First-principles data

1. P63/mmc NiAs(10-10) on P-3m1 Ba3MgNb2O9(11-20): r²SCAN+rVV10 shortest nearest-neighbour distance across the interface 1.87 Å, interface dipole barrier 1.68 eV